Calculated properties

According to rev-vdW-DF2, the dissociation of adsorbed MoO2F into adsorbed MoO2 and F on Mo(110) has a breaking Mo-F bond distance at the TS of 2.57 Å, an imaginary frequency of the transition state (magnitude, rigid slab) of 154 cm⁻¹, a net Bader charge on the adsorbate in the activated complex of -2.26 e and a ZPE correction to E_a,fwd of -0.01 eV. At the rev-vdW-DF2 level, the reaction Mo(NH2)F4* + H* → Mo(NH2)F3* + HF* on Mo/N-terminated β-Mo2N(001) (remark: the barrier may be too low, as DFT didn't follow the whole path) shows a breaking Mo-F bond distance at the TS of 3.44 Å, a F–H distance in the transition state, forming bond of 1.12 Å, an imaginary frequency of the transition state (magnitude, rigid slab) of 338 cm⁻¹, a net Bader charge on the adsorbate in the activated complex of -1.33 e and a ZPE correction to E_a,fwd of -0.06 eV. According to rev-vdW-DF2, MoF4* → MoF3* + F* on the Si-terminated (10-11) surface of hexagonal MoSi2 has a breaking Mo-F bond distance at the TS of 2.97 Å, an imaginary frequency of the transition state (magnitude, rigid slab) of 16 cm⁻¹, a net Bader charge on the adsorbate in the activated complex of -1.00 e and a ZPE correction to E_a,fwd of -0.02 eV. According to rev-vdW-DF2, *MoF2 → *MoF + *F on Mo3Si(110) (Si-terminated) has a breaking Mo-F bond distance at the TS of 1.99 Å, an imaginary frequency of the transition state (magnitude, rigid slab) of 104 cm⁻¹, a net Bader charge on the adsorbate in the activated complex of -0.23 e and a ZPE correction to E_a,fwd of -0.01 eV.